Simulation summary

K2Li2ZrTe4 [C222], Zr-site vanadium, 1/4 substitution; HSE; total magnetic moment per cell: 1 μB; highest spin magnetic moment among all atomic sites: 1.385 μB
CsFeMo2O8 [P-3], neutral Cu interstitial, 36 atoms/cell; optPBE-vdW (remark: not the ground state); total magnetic moment per cell: 14 μB; highest spin magnetic moment among all atomic sites: 3.869 μB
InSbO3, In-site Hg in a sheet, 1/6 substitution; WC (remark: doubtful: the moment doesn't fit the electron count, so bands are partly filled on this k-mesh); total magnetic moment per cell: 0.886 μB; highest spin magnetic moment among all atomic sites: 0.070 μB
Ca3ZnMnO6 [R-3c], Zn-site Co, 1/4 substitution; GGA-PBEsol (remark: not the ground state); total magnetic moment per cell: 15 μB; highest spin magnetic moment among all atomic sites: 2.579 μB
ZnN6 [C2], N-site Si (site 6 of 8), 1/48 substitution; BLYP; total magnetic moment per cell: 1 μB; highest spin magnetic moment among all atomic sites: 0.418 μB
K4RhO5 [I4], neutral Cu interstitial, 30-atom cell; GGA-PBEsol; total magnetic moment per cell: 8 μB; highest spin magnetic moment among all atomic sites: 1.134 μB
ordered Cd0.8Zn0.2S0.2Te0.8 [R3m], Te-site Sb (site 1 of 4), 1/16 substitution; HSE (remark: doubtful: a missing or small moment may come from starting with too little spin, or none); total magnetic moment per cell: 0.000 μB; highest spin magnetic moment among all atomic sites: 0.000 μB
ScVP2O8 [C2/m], neutral vanadium self-interstitial, 36 atoms/cell; r²SCAN; total magnetic moment per cell: 11 μB; highest spin magnetic moment among all atomic sites: 2.310 μB
β-lutetium disilicate, Lu-site Mn, 1/6 substitution; r²SCAN; total magnetic moment per cell: 4 μB; highest spin magnetic moment among all atomic sites: 3.547 μB
Ba2HfFeO6 [Fm-3m], neutral Hf-on-Ba antisite, 30 atoms/cell; HISS; total magnetic moment per cell: 14 μB; highest spin magnetic moment among all atomic sites: 4.237 μB
Co3Ga2Ge [Cmmm], neutral vacancy on the Ge sublattice, 24 atoms/cell; GGA-PBEsol (remark: doubtful); total magnetic moment per cell: 0.456 μB
Gd2NCl3 [Pbcn], neutral vacancy on the Cl sublattice (4-fold site), 24 atoms/cell; r²SCAN; total magnetic moment per cell: 56.99 μB; highest spin magnetic moment among all atomic sites: 6.850 μB
BaVS2O8 [R-3], vanadium-site W, 1/4 substitution; r²SCAN; total magnetic moment per cell: 11 μB; highest spin magnetic moment among all atomic sites: 2.460 μB
ZrNb2MoS8 [P3m1], neutral vacancy on the S sublattice (site 6 of 8), 36 atoms/cell; LDA; total magnetic moment per cell: 0.007 μB; highest spin magnetic moment among all atomic sites: 0.002 μB
hexagonal Ga2S3 [P61], Co substituting for Ga (site 1 of 2), 1 in 12; r²SCAN; total magnetic moment per cell: 4 μB; highest spin magnetic moment among all atomic sites: 2.492 μB
Ba4P2S [I4_1/amd], neutral F interstitial, 28 atoms/cell; r2SCAN+D3(BJ); total magnetic moment per cell: 1 μB